DFT results

At the GGA-PBEsol level, a 4-atom Ir cluster on bare β-Si3N4(0001) (unreacted with the surface) (remark: the same calculation in r2SCAN+rVV10 missed its lab check; its magnetic state differs between methods; the surface is metastable, as it has a lower form) shows an energy of the heaped or upright form less the flat-lying form of 0.03 eV. At the r2SCAN+rVV10 level, a 6-atom Al cluster on bare Ge(100), with buckled dimers (p(2×2)) (unreacted with the surface) (remark: this method missed its lab check; may include a change of the surface itself; an atom lies within the surface; a larger cell may hold a lower, longer shape; the flat form isn't level) shows an energy of the heaped or upright form less the flat-lying form of 0.68 eV. According to r2SCAN+rVV10, Ir_5 cluster on the clean NiAl(110) surface (prior to any reaction with the substrate) (remark: this method missed its lab check; a larger cell may hold a lower, longer shape; rests on an intact structure that is metastable against reacting with the surface) has an energy of the heaped or upright form less the flat-lying form of 0.95 eV. According to GGA-PBEsol, cluster of 4 In atoms on freestanding single-layer MoS2 with one S vacancy per 16 top-layer S sites (prior to any reaction with the substrate) (remark: the same calculation in r2SCAN+rVV10 missed its lab check; the flat form isn't level) has an energy of the heaped or upright form less the flat-lying form of 0.39 eV. At the GGA-PBEsol level, a 4-atom Ta cluster on bare TiN(100) (unreacted with the surface) (remark: the same calculation in r2SCAN+rVV10 missed its lab check) shows an energy of the heaped or upright form less the flat-lying form of 3.04 eV. According to r2SCAN+rVV10, a 4-atom Bi cluster on Ru(0001) (unreacted with the surface) (remark: this method missed its lab check; a larger cell may hold a lower, longer shape) has an energy of the heaped or upright form less the flat-lying form of 3.68 eV. According to GGA-PBEsol, a 4-atom indium nucleus on the clean α-Al2O3(0001) surface (prior to any reaction with the substrate) (remark: the same calculation in r2SCAN+rVV10 missed its lab check; the flat form isn't level) has an energy of the heaped or upright form less the flat-lying form of 0.55 eV. According to RPBE, Sn_4 on clean tetragonal W2N(001) (β-Mo2N structure) (prior to any reaction with the substrate) (remark: the same calculation in r2SCAN+rVV10 missed its lab check; the surface is metastable, as it has a lower form) has an energy of the heaped or upright form less the flat-lying form of 0.96 eV. According to rev-vdW-DF2, Pt_3/CH3–Si(111) (one CH3 on each top-layer Si atom) (prior to any reaction with the substrate) (remark: the same calculation in r2SCAN+rVV10 missed its lab check; may include a change of the surface itself; a lower flat form between the capping groups may have been missed; rests on an intact structure that is metastable against reacting with the surface) has an energy of the heaped or upright form less the flat-lying form of -1.73 eV. According to GGA-PBEsol, a 2-atom Co cluster on monolayer WSe2 (unreacted with the surface) (remark: the same calculation in r2SCAN+rVV10 missed its lab check; an atom lies within the surface; rests on an intact structure that is metastable against reacting with the surface; the flat form isn't level) has an energy of the heaped or upright form less the flat-lying form of 1.07 eV. At the r2SCAN+rVV10 level, Al_5 cluster on the clean GaN(10-10) surface (prior to any reaction with the substrate) (remark: this method missed its lab check) shows an energy of the heaped or upright form less the flat-lying form of 0.90 eV. At the GGA-PBEsol level, a 5-atom Ru cluster on Ag(111) (unreacted with the surface) (remark: the same calculation in r2SCAN+rVV10 missed its lab check; its magnetic state differs between methods) shows an energy of the heaped or upright form less the flat-lying form of -0.43 eV. At the GGA-PBEsol level, adsorbed Ir cluster of size n = 3 on Rh(111) (prior to any reaction with the substrate) (remark: the same calculation in r2SCAN+rVV10 missed its lab check) shows an energy of the heaped or upright form less the flat-lying form of 1.30 eV. According to GGA-PBEsol, a 3-atom silver nucleus on the surface of monolayer WS2 (prior to any reaction with the substrate) (remark: the same calculation in r2SCAN+rVV10 missed its lab check) has an energy of the heaped or upright form less the flat-lying form of -0.35 eV. At the GGA-PBEsol level, a 5-atom Mo cluster on bare RuAl(110) (unreacted with the surface) (remark: the same calculation in r2SCAN+rVV10 missed its lab check) shows an energy of the heaped or upright form less the flat-lying form of 0.43 eV. According to HSE06+D3(BJ)//r2SCAN+rVV10, a 2-atom Cu cluster on α-cristobalite SiO2(101) with 4.9 single silanols per nm² (unreacted with the surface) (remark: the same calculation in r2SCAN+rVV10 missed its lab check; may include a change of the surface itself) has an energy of the heaped or upright form less the flat-lying form of -0.02 eV. According to GGA-PBEsol, the clean Ta-terminated θ-TaN(0001) surface with an adsorbed Ni_4 cluster (prior to any reaction with the substrate) (remark: the same calculation in r2SCAN+rVV10 missed its lab check) has an energy of the heaped or upright form less the flat-lying form of 2.01 eV. According to GGA-PBEsol, a 5-atom molybdenum nucleus on the clean α-MoO3(010) surface (prior to any reaction with the substrate) (remark: the same calculation in r2SCAN+rVV10 missed its lab check; an atom lies within the surface; a larger cell may hold a lower, longer shape) has an energy of the heaped or upright form less the flat-lying form of -0.70 eV. According to r2SCAN+rVV10, Ru_5/1T-PtSe2 (monolayer) (prior to any reaction with the substrate) (remark: this method missed its lab check; rests on an intact structure that is metastable against reacting with the surface; the flat form isn't level) has an energy of the heaped or upright form less the flat-lying form of -0.78 eV. According to r2SCAN+rVV10, adsorbed Ti cluster of size n = 5 on Cu(111) (prior to any reaction with the substrate) (remark: this method missed its lab check) has an energy of the heaped or upright form less the flat-lying form of 0.34 eV. According to r2SCAN+rVV10, Pt_6/ZnO(10-10) (wurtzite, bare surface) (prior to any reaction with the substrate) (remark: this method missed its lab check; rests on an intact structure that is metastable against reacting with the surface) has an energy of the heaped or upright form less the flat-lying form of -0.57 eV. At the r2SCAN+rVV10 level, a 3-atom copper nucleus on the surface of monolayer MoSe2 (prior to any reaction with the substrate) (remark: this method missed its lab check) shows an energy of the heaped or upright form less the flat-lying form of -0.29 eV. At the GGA-PBEsol level, W_6 cluster on the clean MgO(100) surface (prior to any reaction with the substrate) (remark: the same calculation in r2SCAN+rVV10 missed its lab check; the flat form isn't level) shows an energy of the heaped or upright form less the flat-lying form of -2.39 eV. According to RPBE, adsorbed Ru cluster of size n = 6 on Mo(110) (prior to any reaction with the substrate) (remark: the same calculation in r2SCAN+rVV10 missed its lab check) has an energy of the heaped or upright form less the flat-lying form of 1.76 eV. According to HSE06+D3(BJ)//r2SCAN+rVV10, a 4-atom Al cluster on bare InP(110) (unreacted with the surface) (remark: the same calculation in r2SCAN+rVV10 missed its lab check; may include a change of the surface itself; rests on an intact structure that is metastable against reacting with the surface; the program warned about an electronic state; the heaped form may be barely stable, or a saddle; the flat form isn't level) has an energy of the heaped or upright form less the flat-lying form of 0.99 eV. At the GGA-PBEsol level, a 2-atom Fe cluster on graphene (unreacted with the surface) (remark: the same calculation in r2SCAN+rVV10 missed its lab check) shows an energy of the heaped or upright form less the flat-lying form of -0.07 eV. According to GGA-PBEsol, Ru_5 on monolayer h-BN (prior to any reaction with the substrate) (remark: the same calculation in r2SCAN+rVV10 missed its lab check) has an energy of the heaped or upright form less the flat-lying form of -2.22 eV. At the rev-vdW-DF2 level, Al_3 cluster on the clean m-HfO2(-111) surface (prior to any reaction with the substrate) (remark: the same calculation in r2SCAN+rVV10 missed its lab check) shows an energy of the heaped or upright form less the flat-lying form of 0.32 eV. According to r2SCAN+rVV10, Ni_2/1T-HfS2 (monolayer) (prior to any reaction with the substrate) (remark: this method missed its lab check) has an energy of the heaped or upright form less the flat-lying form of 2.71 eV. According to RPBE, adsorbed In cluster of size n = 3 on W(110) (prior to any reaction with the substrate) (remark: the same calculation in r2SCAN+rVV10 missed its lab check) has an energy of the heaped or upright form less the flat-lying form of 0.95 eV. According to r2SCAN+rVV10, Pt_2 cluster on the clean TaC(100) surface (prior to any reaction with the substrate) (remark: this method missed its lab check) has an energy of the heaped or upright form less the flat-lying form of 1.85 eV.